Simulation summary

Compound  Symmetry  System  Theory  Remark  Result  experiment
rhombohedral Au4 In1 P10  #160  -  HSE  -  density of states within about 0.4 eV of the Fermi level 0.229 states/eV per atom  -
MgMn2Cl6  C2/m  sheet, 2 layers  rVV10  not the ground state  magnetic moment 1.11 μB per atom  -
tetragonal Pd4 Si2 Sr1  #136  -  HSE12s  -  calculated band gap 0.00 eV  -
hexagonal elemental manganese  #194  (0001) surface plane, film 9.9 angstroms in thickness  GGA-PBEsol  -  work function 5.20 eV  Mn (I-43m): work function 3.83 eV (recommended value)
orthorhombic C5 Ta2 W3  #38  neutral V(Ta), supercell size: 30 atoms, reference: pure elements  r²SCAN  -  formation energy 5.37 eV  -
tetragonal aluminium sulphide  #109  -  B3PW91  -  calculated widest gap near the Fermi level 4.706 eV; calculated gap between filled and empty levels 4.706 eV  Al2S3 (wurtzite): band gap 4.1 eV (298 K)
tetragonal S4 Ti1 V1  #109  -  LDA  doubtful: it includes the strain energy of another functional's geometry  energy of mixing from TiS2 and VS2 in the P42/mnm structure 14.89 meV/atom  -
orthorhombic Au1 Ca6 Pt5  #71  (001) surface plane, film 22.0 angstroms in thickness  HSE  -  density of states within about 0.2 eV of the Fermi level 0.164 states/eV per atom  -